[PBEsol] CsNa2SbS4 [I-42m] (remark: doubtful): m_e* = 0.94 m_e
[AK13] MgHgF4 [P4/mmm]: m_e* = 0.68 m_e
[PBEsol] BeCuP [R-3m] (remark: doubtful): m_e* = 0.41 m_e
[WC] Ca4TeSeF4 [Cmmm] (remark: doubtful): m_e* = 1.36 m_e
[r2SCAN] ordered Mg0.5Hg0.5O [R-3m] (remark: doubtful): m_e* = 0.48 m_e
[r2SCAN] CaPbHf2O6 [Imm2] (remark: doubtful): m_e* = 0.53 m_e
[r2SCAN] LiScNiSi [F-43m]: m_e* = 0.84 m_e
[r2SCAN] SrReF6 [R-3] (remark: doubtful): m_e* = 4.03 m_e
[PBEsol] HfTiSi4C6 [Cm]: m_e* = 0.35 m_e
[LDA] RbZnSb [P6_3/mmc] (remark: doubtful: the gap is so narrow that the bands may be inverted): m_e* = 0.02 m_e
[r2SCAN+rVV10] Au2ZnSiTe4 [I-4] (remark: doubtful: the gap is so narrow that the bands may be inverted): m_e* = 0.03 m_e
[r2SCAN] CrGaV2O8 [C2/m]: m_e* = 1.42 m_e
[PBEsol+D3(BJ)] MgGeAsP [I2_12_12_1] (remark: doubtful): m_e* = 0.31 m_e
[OFR2] Li2MgSiSe4 [I-4]: m_e* = 0.70 m_e
[LDA (VWN)] YCuOSe [P4/nmm]: m_e* = 0.23 m_e
[PBEsol] RbKAu2SeS [Amm2]: m_e* = 0.38 m_e
[SCAN] CsLiS [R-3m]: m_e* = 0.47 m_e
[r2SCAN+D3(BJ)] MgZnHgCl6 [Cm]: m_e* = 0.60 m_e
[HSE06] PbZnS2 [R-3m]: m_e* = 0.22 m_e
[PBEsol] LiNbSeO6 [R3]: m_e* = 0.80 m_e
[r2SCAN] Na2SnGeI6 [R3] (remark: doubtful): m_e* = 0.51 m_e
[r2SCAN-L] BaPH [R3m]: m_e* = 0.46 m_e
[HSE06] Ra2SeF2 [I4/mmm]: m_e* = 0.26 m_e
[PBEsol] Mg2Hg2S3Se [R3m] (remark: doubtful: the gap is so narrow that the bands may be inverted): m_e* = 0.06 m_e
[AM05+U] Na2ZnSnSe3S [Cm]: m_e* = 0.20 m_e
[mBJ] MgHg2Se2Te [Imm2]: m_e* = 0.12 m_e
[r2SCAN] CdZn2In2O6 [R3m]: m_e* = 0.18 m_e
[r2SCAN+D3(BJ)-ATM] BiYF6 [Fm-3m]: m_e* = 0.97 m_e
[r2SCAN+D3(BJ)-ATM] In2HfO5 [Cmcm]: m_e* = 0.34 m_e
[BEEF-vdW] SrCO3 [R3m]: m_e* = 0.88 m_e
[MS2] LiZrIrSi [F-43m]: m_e* = 0.45 m_e
[HSE06] Ge3N2O3 [Cmcm]: m_e* = 0.25 m_e